First-principles data

- trigonal Co9NbTa2 (P-3m1), at 5 GPa: r2SCAN meta-GGA change in volume -1.804 %